Computed values

O vacancy decorated with NH near the interface of amorphous Al2O3 on amorphous InGaZnO4, 0.4 Å into the amorphous Al2O3 from interface 2 by HISS (remark: one site in one model; includes a wider rearrangement of the stack; a lower state of another sort isn't counted; an unsure charge correction; a lower structure may be missing; the passivant doesn't stay bonded at the defect; not checked against measurements) → passivation energy relative to N2 and H2 molecular reservoirs (negative = exothermic), EF at midgap of amorphous InGaZnO4 -1.07 eV, reaction energy of defect + NH3 → passivated defect + H2 (negative if exothermic), Fermi level at mid-gap of amorphous InGaZnO4 0.15 eV
near-interface O vacancy with incorporated NH in model 2 of the a-SiO2/a-InGaZnO4 stack, 2.3 Å into the amorphous InGaZnO4 from interface 1 by HSE06 (remark: one site in one model; the defect moves or rebonds away from this site; an unsure charge correction; a lower structure may be missing; the passivant doesn't stay bonded at the defect; includes a wider rearrangement of the stack; not checked against measurements) → passivation energy relative to N2 and H2 molecular reservoirs (negative = exothermic), EF at midgap of amorphous InGaZnO4 1.16 eV, reaction energy of defect + NH3 → passivated defect + H2 (negative if exothermic), Fermi level at mid-gap of amorphous InGaZnO4 2.27 eV
a Si dangling bond (backed by three Si) with added NH2 near the interface of Al2O3 on Si(001), 0.9 Å into the Si from interface 1, the upper (001) face of Si against Al2O3 by r2SCAN (remark: one site in one model; the site was built around H, so may be tight; a lower structure may be missing; the passivant also bonds to other atoms; its depth differs with its charge; not checked against measurements) → passivation reaction energy (negative = exothermic) with N2 and H2 molecules as reservoirs, EF at mid-gap of Si -2.20 eV, energy change on passivation by NH3, giving off 1/2 H2, with the Fermi level at the centre of the silicon band gap (negative if energy is released) -1.21 eV
O vacancy decorated with NH near the interface of amorphous HfO2 on amorphous In2O3, 5.4 Å into the amorphous HfO2 from interface 1 by HISS (remark: one site in one model; a nearby site is lower; a lower state of another sort isn't counted; a lower structure may be missing; the passivant doesn't stay bonded at the defect; includes a wider rearrangement of the stack; an unsure charge correction; its depth differs with its charge; not checked against measurements) → passivation energy relative to N2 and H2 molecular reservoirs (negative = exothermic), EF at midgap of amorphous In2O3 -1.67 eV, reaction energy of defect + NH3 → passivated defect + H2 (negative if exothermic), Fermi level at mid-gap of amorphous In2O3 -0.44 eV
O vacancy decorated with NH near the interface of amorphous HfO2 on amorphous InGa3Zn2O8, 0.2 Å into the amorphous HfO2 from interface 1 by r2SCAN (remark: one site in one model; includes a wider rearrangement of the stack; a lower structure may be missing; the passivant doesn't stay bonded at the defect; not checked against measurements) → passivation energy relative to N2 and H2 molecular reservoirs (negative = exothermic), EF at midgap of amorphous InGa3Zn2O8 -1.08 eV, reaction energy of defect + NH3 → passivated defect + H2 (negative if exothermic), Fermi level at mid-gap of amorphous InGa3Zn2O8 -0.09 eV
an O vacancy with added NH near the interface of HfO2 on Si(001), 0.3 Å into the amorphous HfO2 from interface 1, the upper (001) face of Si against HfO2 by r2SCAN (remark: one site in one model; the defect moves or rebonds away from this site; a nearby site is lower; not checked against measurements) → passivation reaction energy (negative = exothermic) with N2 and H2 molecules as reservoirs, EF at mid-gap of Si -2.73 eV, passivation reaction energy (negative if exothermic) from NH3, releasing H2, Fermi level at mid-gap of Si -1.74 eV